DFT (PBE) predicts that a wurtzite carborundum(11-20) slab (hydrogen-terminated film, 9.2 Å thick) has a VBM depth below vacuum of 5.09 eV.

MS2 predicts that the (11-20) facet of InAlSb2 (indium aluminum antimonide) (space group R3m, #160) (slab thickness = 6.7 Å) has a VBM depth below vacuum of 4.91 eV.